Computed values

cubic ReO<sub>3</sub> (Pm-3m, #221) was studied in PBEsol, where its lattice parameter along the a axis equals 3.768 angstrom. In the lab, it shows a = 3.734 Å (simple cubic).

Bi substituting for Hf (8-fold site) in Hf3TiO8 (Fmm2) (1 in 6) was studied in PBE, where its lattice parameter along the a axis equals 7.299 angstrom, its length of lattice vector b equals 7.107 angstrom, its unit cell dimension c equals 10.71 angstrom, its mean distance between the dopant and its 8 nearest neighbours equals 2.349 angstrom and its relative change in volume per atom equals 3.888 %.

Within r²SCAN, YSc2N3 (C2/m) is found to have a lattice parameter along the a axis of 17.07 angstrom, a length of lattice vector b of 3.287 angstrom and a unit cell dimension c of 5.708 angstrom.

monoclinic Sc<sub>5</sub>YN<sub>6</sub> (P2/m, #10) was studied in PBEsol, where its lattice parameter along the a axis equals 5.558 angstrom, its length of lattice vector b equals 3.208 angstrom, its unit cell dimension c equals 7.854 angstrom, its density equals 4.717 g cm⁻³, its mean NN distance equals 2.236 angstrom and its angle β between the conventional lattice vectors a and c equals 90.02 deg.